LDA on r2SCAN+rVV10 geometries predicts that a free-standing (001) slab of polar orthorhombic (Pca21) HfO$_2$ with 6 cation layers (polar axis c, with 4 H2O taken up on each face per 26 Å² cell, faces named by its polarization as cut) (remark: not checked against measurements; the film left that phase as it relaxed, and what it became depends on the search; some molecules are loosely bound and turn easily; sensitive to the arrangement of H) has an E$_{vac}$(P+ face) − E$_{vac}$(P− face) of -0.65 eV. HSE06 on r2SCAN+rVV10 geometries gives a free-standing (111) slab of polar orthorhombic (Pca21) Hf$_{0.5}$Zr$_{0.5}$O$_2$ with 3 cation layers (polar axis c, Hf and Zr in alternate planes, with 4 × (O replaced by 2 F) on each face per 45 Å² cell) (remark: not checked against measurements; it may have no barrier to the lower form; only metastable) an E$_{vac}$(P+ face) − E$_{vac}$(P− face) of 0.17 eV and an ionization potential change ΔI compared with the bare slab (bulk valence band top to vacuum level, both faces averaged) of 1.86 eV. r2SCAN on r2SCAN+rVV10 geometries predicts that a free-standing (101) slab of polar orthorhombic (Pca21) ZrO$_2$ with 8 cation layers (polar axis c, with 1 × (OH⁻ added on the positive face and H⁺ added on the negative face) per 37 Å² cell) (remark: not checked against measurements; sensitive to the arrangement of H) has an E$_{vac}$(P+ face) − E$_{vac}$(P− face) of 0.06 eV. PBEsol on r2SCAN+rVV10 geometries predicts that a free-standing wurtzite (P6_3mc) AlN(0001) slab with 6 cation layers (2×2 cell, with 3 × (OH⁻ added on the positive face and H⁺ added on the negative face) per 33 Å² cell) (remark: not checked against measurements; sensitive to the arrangement of H) has an E$_{vac}$(P+ face) − E$_{vac}$(P− face) of 1.56 eV.